| formula | space group | functional | remark | formation energy per atom [eV per atom] |
|---|---|---|---|---|
| Li2SrHfGe2 | P-62m | GGA-PBE | - | -0.46 |
| Ga6P5As | P3m1 | GGA-PBEsol | - | -0.39 |
| ordered ZnS0.25Se0.75 | P3m1 | MS2 | doubtful: it includes the strain energy of another functional's geometry | -0.69 |
| BAl5N6 | P3m1 | AM05 | doubtful: it includes the strain energy of another functional's geometry | -1.31 |